Within RPBE on r2SCAN+rVV10 geometries, a short-circuited Ru(0001)/Hf$_{0.5}$Zr$_{0.5}$O$_2$(111)/Ru(0001) capacitor with a polar Pca2_1 film (6 cation planes thick, ordered alloy, hcp Ru strained to fit the film, abrupt single-domain model, polarization counted from cubic fluorite, with Ta in place of the metal of the electrode's first plane at its top interface, at the top electrode) (remark: the same calculation in r2SCAN+rVV10 missed its lab check; an electrode reconstructed; includes any change in the interface's bonding) is found to have an n-type SBH difference between polarization states (away from minus toward the electrode) of 0.03 eV.
(0001)-oriented wurtzite Al$_{0.67}$Sc$_{0.33}$N between shorted (110)-oriented molybdenum electrodes (8 cation planes thick, ordered alloy with zigzag chains of the rarer cation, bcc Mo strained to fit the film, abrupt single-domain model, with W in place of the metal of the electrode's first plane at its top interface, at the bottom electrode) was studied in PBEsol with a finer k-mesh on r2SCAN+rVV10 geometries (remark: the same calculation in r2SCAN+rVV10 missed its lab check; includes any change in the interface's bonding), where its n-type SBH difference between polarization states (away from minus toward the electrode) equals -0.31 eV.
a shorted capacitor of polar (Pca21) Hf0.5Zr0.5O2 (001) between W(110) electrodes (8 cation planes thick, ordered alloy, bcc W strained to fit the film, abrupt single-domain model, polarization counted from cubic fluorite, with Y in place of all the outermost cations and 1/2 O removed for each outermost cation at its top interface, at the bottom electrode) was studied in r2SCAN+rVV10 (remark: this method missed its lab check; includes any change in the interface's bonding), where its n-type SBH difference between polarization states (away from minus toward the electrode) equals -0.63 eV and its effective screening length λ$_{eff}$ equals -0.057 angstrom.
a shorted capacitor of polar (Pca21) HfO2 (001) between C-ended TaC(111) electrodes (8 cation planes thick, rock-salt TaC strained to fit the film, single domain, polarization counted from cubic fluorite) was studied in TASK on r2SCAN+rVV10 geometries (remark: the same calculation in r2SCAN+rVV10 missed its lab check; an electrode reconstructed; an interface reacted; includes any change in the interface's bonding), where its n-type SBH difference between polarization states (away from minus toward the electrode) equals -0.95 eV.
Within TASK on r2SCAN+rVV10 geometries, a short-circuited Rh(001)/Hf$_{0.5}$Zr$_{0.5}$O$_2$(001)/Rh(001) capacitor with the film in the ferroelectric Pca2_1 phase (8-cation-layer film, cation-ordered, fcc Rh electrodes strained to the film's lattice, monodomain, sharp interfaces, polarization referenced to the cubic fluorite phase) (remark: the same calculation in r2SCAN+rVV10 missed its lab check; the electrode is strained by up to 6.2%; an electrode reconstructed; includes any change in the interface's bonding) is found to have an n-type SBH difference between polarization states (away from minus toward the electrode) of -0.73 eV.
a short-circuited TiN(111)/Hf$_{0.5}$Zr$_{0.5}$O$_2$(001)/TiN(111) capacitor with a polar Pca2_1 film and Ti-terminated electrodes (8 cation planes thick, ordered alloy, rock-salt TiN strained to fit the film, abrupt single-domain model, polarization counted from cubic fluorite, with 1/2 O removed and 1/2 N added for each outermost cation at its top interface, at the bottom electrode) was studied in RPBE on r2SCAN+rVV10 geometries (remark: the same calculation in r2SCAN+rVV10 missed its lab check; includes any change in the interface's bonding), where its n-type SBH difference between polarization states (away from minus toward the electrode) equals 0.54 eV.
a short-circuited Ru(0001)/ZrO$_2$(111)/Ru(0001) capacitor with a polar Pca2_1 film (6 cation planes thick, hcp Ru strained to fit the film, abrupt single-domain model, polarization counted from cubic fluorite, with 1/2 O removed for each outermost cation at its top interface, at the bottom electrode) was studied in RPBE on r2SCAN+rVV10 geometries (remark: the same calculation in r2SCAN+rVV10 missed its lab check; includes any change in the interface's bonding), where its n-type SBH difference between polarization states (away from minus toward the electrode) equals -0.24 eV.
Within RPBE on r2SCAN+rVV10 geometries, a short-circuited ZrN(001)/Hf$_{0.5}$Zr$_{0.5}$O$_2$(001)/ZrN(001) heterostructure with Hf$_{0.5}$Zr$_{0.5}$O$_2$ in the polar orthorhombic phase (Pca2_1) (8 cation layers, ordered alloy, rock-salt ZrN strained to match the film, abrupt interfaces, single domain, polarization referenced to cubic fluorite) (remark: the same calculation in r2SCAN+rVV10 missed its lab check; includes any change in the interface's bonding) is found to have an n-type SBH difference between polarization states (away from minus toward the electrode) of 0.03 eV.